crystal & space group & functional & largest principal refractive index at 532 nm \\
\hline
SnGe$_{4}$O$_{9}$ & C2 & r2SCAN with the gap of HSE06, with independent particles & 1.98 \\
In$_{2}$Ba$_{3}$O$_{6}$ & I4/mmm & r2SCAN with the gap of HSE06, with independent particles & 2.12 \\
monoclinic La$_{2}$SiO$_{5}$ & - & r2SCAN with the gap of HSE06, with independent particles & 1.90 \\
Mg2SnSe4 & Pnma & r2SCAN with the gap of HSE06, with independent particles & 2.98 \\